DFT results

Task: estimate the PET-MAD-S 1.6+D3(BJ) (machine-learned potential) result for tetragonal BaAu2F12 (P-4m2).
Answer: VRH shear modulus G 4.80 GPa, E_Hill 13.22 GPa, C11 22.83 GPa, C12 18.45 GPa, C13 13.65 GPa and C33 23.11 GPa